DFT results

Task: estimate the r²SCAN result for La on Hf's site in a stack of amorphous HfO<sub>2</sub> between TiN(001) electrodes (interface 2, a-HfO<sub>2</sub> side, 8.5 Å from the electrode's surface plane, site bonded to 6 O, 8.6×10¹³ /cm²) (remark: one site in one model; not checked against measurements).
Answer: E<sub>form</sub> at the electrode E<sub>F</sub> vs. dhcp La and hcp Hf -0.67 eV